First-principles data

Within rVV10, Al4TeSeS2 (space group P3m1) (at 3 GPa) is found to have a calculated smallest direct gap of 1.012 eV.
Within GGA-PBEsol, InGa₂P₃ (space group Imm2) is found to have a calculated smallest direct gap of 1.415 eV.
InGa₃Te₂Se₂ (space group P3m1) (+1% uniaxial strain parallel to [0001]) was studied in PBE+D3(BJ) (remark: doubtful: the gap is so narrow that the bands may be crossed or inverted), where its calculated smallest direct gap equals 0.177 eV.
HfSSe (space group P3̄m1) (at a pressure of 8 GPa) was studied in B3PW91 (remark: doubtful: the step to a band edge, which was taken from another method's bands, may not hold here), where its calculated smallest direct gap equals 1.950 eV.
Within r²SCAN, TaNbO₅ (space group P2/m) is found to have a calculated smallest direct gap of 2.255 eV.
Within HSE06@PBE, ordered Si₀.₅Ge₂.₅N₄ (space group R3̄m) is found to have a calculated smallest direct gap of 3.374 eV.
Within HSE06@PBE, Sn₃GeSi₂N₈ (space group Pm) (at a pressure of 6 GPa) (remark: doubtful: the cell may not be fully relaxed) is found to have a calculated smallest direct gap of 2.691 eV.
Within r2SCAN+rVV10, a sheet of PbSe (remark: doubtful) is found to have a calculated smallest direct gap of 1.552 eV.
Within HSE03, potassium sodium niobate (KNaNb₂O₆) (space group R3m) (under +2.4% shear between [0001] and [11̄00]) is found to have a calculated smallest direct gap of 3.414 eV.
Cd2SSe (space group P-4m2) (-3% biaxial strain in the (001) plane) was studied in WC, where its calculated smallest direct gap equals 0.578 eV.
Within PBE0@PBE, NaLiSe (space group F-43m) (-0.75% biaxial strain in the (001) plane) is found to have a calculated smallest direct gap of 4.071 eV.
MgCdSTe (space group R3m) (+1% biaxial strain in the (11-20) plane) was studied in GGA-PBE, where its calculated smallest direct gap equals 0.658 eV.
HfSeO₅ (space group Pnma) was studied in GGA-PBEsol, where its calculated smallest direct gap equals 2.692 eV.
GaAl₅P₃As₃ (space group P3m1) (at a pressure of 4 GPa) was studied in r2SCANh, where its calculated smallest direct gap equals 2.726 eV.
Within LDA, CuPt-ordered In₀.₅Ga₀.₅P is found to have a calculated smallest direct gap of 0.739 eV. Experimentally, it has a band gap of 1.8 eV (CuPt-ordered, 298 K, approximate, spontaneously ordered sample).
Within HSE06@PBE, ZrSi₃O₈ (space group R3m) (at a pressure of 1 GPa) is found to have a calculated smallest direct gap of 6.136 eV.